We ran DFT (r2SCAN) on PdHf in P4/nmm, No. 129 and found that its lattice constant a is 3.402 Å, its lattice constant c is 6.279 Å, its density is 13.02 g/cm³ and its mean distance to the nearest neighbour is 2.748 Å.
We ran DFT (r2SCAN) on La4Zn3Ga in R-3m and found that its lattice constant a is 5.310 Å, its lattice constant c is 26.09 Å, its density is 6.424 g/cm³ and its mean distance to the nearest neighbour is 3.236 Å.